Calculated properties

FeCu₇ in I4/mmm, tetragonal by EAM (force field) (remark: without LO-TO splitting) -> highest optical phonon frequency at Γ 277 cm-1
In₇GaAs₄Sb₄ in Pm, monoclinic by PET-OMat-S (machine-learned potential) (remark: without LO-TO splitting) -> highest optical phonon frequency at Γ 203 cm-1